DFT results

the study of adsorption in HSE06 (starting from r²SCAN+rVV10's structures) predicts that the (001) surface of Rb3VOSe3 in Pnma (slab: large) has a HSE06 ΔE_ads(H) of -0.10 eV.

the study of a defect (r²SCAN, against HSE06's band edges, with one trapped carrier's self-interaction removed) predicts that a N dopant on an O site in hexagonal Sr₃(BO₃)P in P6₃/mmc has an E_f(defect) at E_F = (E_V + E_C)/2 for the most favorable chemical potentials of 0.92 eV.

DFT (r2SCAN) gives the trigonal Li₄Ba₃SrP₄ (112̄8) surface in P3̄m1 an E_surf of 0.7 J m-2.

DFT (r2SCAN) gives rhombohedral MgB₂C₂ in R3̄c an atomic volume of 9 Å^3/atom.

DFT (PBEsol) gives tetragonal Ta₆W₅SnSb in P4mm an atomic volume of 18 Å^3/atom.

DFT (r2SCAN) gives tetragonal RbAlSi in P4/nmm an atomic volume of 27 Å^3/atom.

DFT (r2SCAN) gives monoclinic Mo₅Al₁₃ in C2/m a calculated bandgap of 0.0 eV.

r²SCAN+rVV10 predicts that KBa4Sr3Bi3Te3 in R3 has a ΔH_f of -1.5 eV atom⁻¹.

r²SCAN+rVV10 predicts that 1T-ZrS2 in P-3m1 has a modulus of rigidity (G) of 26 GPa and a Young's modulus E of 63 GPa.

a learned potential, on slabs that it relaxed and DFT didn't predicts that CsSc6Sb2Te7 in P-31m has a Wulff-averaged surface energy from slabs optimized by a machine learning interatomic potential without DFT relaxation of 0.31 J m-2, an area fraction of the dominant facet family in the Wulff shape (MLIP-relaxed slabs, no DFT relaxation) of 48 %, an equilibrium morphology flatness from MLFF-optimised slabs without DFT re-optimisation of 2.35, an elongation of the equilibrium crystal shape from slabs relaxed with a machine-learned potential rather than DFT of 1 and a Wulff shape sphericity (MLIP-relaxed slabs, no DFT relaxation) of 0.77.

DFT (r2SCAN) predicts that cubic Gd₂Ru₂O₇ in Fd3̄m has an atomic volume of 12 Å^3/atom.

r²SCAN+rVV10 gives monoclinic BaLaHOF₂ in P2₁/m a modulus of rigidity (G) of 29 GPa and a Young's modulus E of 76 GPa.

In experiments on NiP3 (Im-3), the density is 4.16 g/cm³ (pycnometry). DFT (r2SCAN) predicts that NiP3 in Im-3 has a mass per unit volume of 4.25 g/cm3, a formation energy with respect to competing phases of -6 meV per atom, a cohesive energy of 4.04 eV atom⁻¹ and a DOS(E_F) of 0.48 per eV per atom.

DFT (r2SCAN) gives the monoclinic Hf₂ZrTa₂Fe₂Os₅Ir₃Al₅ (2 0 1) surface in C2 (spin-paired calculation) a vacuum work function of 4.6 eV.

DFT (r2SCAN) gives In2TiO3 in Pnma a total magnetic moment per atom of 0.0 μB/atom.

DFT (r2SCAN) gives the hexagonal WRh₃ (202̄1) surface in P6₃/mmc an E_surf of 2.8 J m-2.